DFT results

crystal	space group	theory	result
La2IrAgAl	P21/m	r²SCAN	nearest neighbours (Ir–Al) 2.48 Å; nearest neighbours (Ag–Al) 2.71 Å; nearest neighbours (La–Ir) 2.92 Å
LaBiSnO₆	P3̄1c	r²SCAN	nearest neighbours (Sn–O) 2.07 Å; nearest neighbours (Bi–O) 2.11 Å; nearest neighbours (La–O) 2.47 Å
Sr₃Ag₂Ga₄	C2/m	r²SCAN	nearest neighbours (Ga–Ga) 2.57 Å; nearest neighbours (Ag–Ga) 2.67 Å; nearest neighbours (Sr–Ga) 3.31 Å
TaNbNi	Ima2	r²SCAN	nearest neighbours (Ni–Ni) 2.42 Å; nearest neighbours (Nb–Ni) 2.63 Å; nearest neighbours (Ta–Ni) 2.63 Å
Sc₃Ti₂NbN₆	C2/m	r²SCAN	nearest neighbours (Ti–N) 2.14 Å; nearest neighbours (Nb–N) 2.18 Å; nearest neighbours (Sc–N) 2.20 Å
Cr₂₁Fe₂C₆	Fm3̄m	r²SCAN	nearest neighbours (Cr–C) 2.09 Å; nearest neighbours (Cr–Cr) 2.40 Å; nearest neighbours (Cr–Fe) 2.41 Å
V₂MoRh	P4/mmm	r²SCAN	nearest neighbours (V–Mo) 2.63 Å; nearest neighbours (V–Rh) 2.63 Å
NbFeSi	Pnma	r²SCAN	nearest neighbours (Fe–Si) 2.36 Å; nearest neighbours (Nb–Si) 2.60 Å